DD-r²SCAN gives a Ta dopant on an In site in cubic InP in #216 (net spin 1 μB at charge +1 and 2 μB at charge 0) (remark: such values missed their lab check) an emission FWHM at 0 K for electron capture in charge state +1 of 0.13 eV and a PL band width W(0 K) for hole capture by the 0 state of 0.13 eV.
HSE06 predicts that a C dopant on an O site in ordered Hf0.5Zr0.5O2 in #7 (on the O site with 2 Hf + 2 Zr neighbours at a mean 2.19 Å, net spin 0 μB at charge +2 and 1 μB at charge +1, in a metastable form at charge +2) (remark: one charge is never the lowest (negative U); such values missed their lab check) has an emission FWHM at 0 K for electron capture in charge state +2 of 0.55 eV.
DD-r²SCAN predicts that Mn on B's site in BN in F-43m (net spin 2 μB at charge +2 and 1 μB at charge +1) (remark: such values missed their lab check) has an emission FWHM at 0 K for electron capture in charge state +2 of 0.52 eV.
r²SCAN gives Mo on Ge's site in rutile GeO2 in P42/mnm (net spin 0 μB at charge +2 and 1 μB at charge +1) (remark: such values missed their lab check) an emission FWHM at 0 K for electron capture in charge state +2 of 0.55 eV.
DD-r²SCAN gives a C monovacancy complexed with a F dopant on a C site in 4H-SiC (on the quasi-cubic site of C and the quasi-cubic site of C, net spin 0 μB at charge +3 and 1 μB at charge +2, in a metastable form at charge +3) (remark: such values missed their lab check) an emission FWHM at 0 K for electron capture in charge state +3 of 0.41 eV.
HISS predicts that a Zn dopant on a Cu site in cuprite Cu2O (net spin 0 μB at charge +1 and 1 μB at charge 0) (remark: such values missed their lab check) has a PL band width W(0 K) for hole capture by the 0 state of 0.19 eV.
HISS gives a Zn dopant on a Ga site complexed with a Cd dopant on a Ga site in wurtzite GaN (net spin 2 μB at charge 0 and 1 μB at charge -1) (remark: such values missed their lab check) an emission FWHM at 0 K for electron capture in charge state 0 of 0.42 eV.
r²SCAN gives a vanadium dopant on an Al site in wurtzite AlN in #186 (net spin 2 μB at charge 0 and 3 μB at charge -1) (remark: such values missed their lab check) a PL band width W(0 K) for hole capture by the -1 state of 0.60 eV.